Calculated properties

a single Cu adatom on Cu(111) with Ga in a quarter of its top layer was studied in transition-state theory on RPBE with r²SCAN+rVV10's prefactor (remark: not checked against measurements; the added element's arrangement is assumed), where its surface-diffusion hop rate per path, lowest-barrier direction, 25 °C equals 5.8e+09 s⁻¹, its surface-diffusion hop rate per path, lowest-barrier direction, 100 °C equals 1.8e+10 s⁻¹ and its surface-diffusion hop rate per path, lowest-barrier direction, 250 °C equals 6.8e+10 s⁻¹.